1. C12H14FeN2O2S2 (P-1): r²SCAN+rVV10 shifted to the HSE06 gap refractive index at 589 nm (at 43° from c) 1.86, refractive index at 589 nm (at 55° from b) 1.94, refractive index at 589 nm (at 35° from a) 1.96
2. Fr2NpO2Br4 (P21/c): r²SCAN+rVV10 shifted to the HSE06 gap refractive index at 589 nm (at 17° from a) 1.83, refractive index at 589 nm (along b) 1.89, refractive index at 589 nm (at 31° from c) 1.90